When AlN ((112̄0) biaxial strain, ε_∥ = -2.25%, ε_⊥ = 0) is calculated with PET-OMAD-S (machine-learned potential), the elastic strain energy is 16.10 meV atom⁻¹ and the avg. in-plane stress (+ = tension) is -11.33 GPa.

We ran MS2 on Al₂CS [P4̄m2] and found that its theoretical minimum direct energy gap is 1.630 eV.

We ran LDA on AlB3P2As2 [P3m1] (-1% biaxial strain in the (0001) plane) and found that its DOS within ~0.2 eV of E_F is 0.237 states/eV per atom, its elastic strain energy is 2.489 meV atom⁻¹ and its avg. in-plane stress (+ = tension) is -1.883 GPa.

When CdHg₃Te₄ [Amm2] (applied [001]–[100] shear of +3.6%) is calculated with Stillinger-Weber (force field), the softest optical mode frequency at q = 0 (negative if unstable) is 39.60 cm^-1.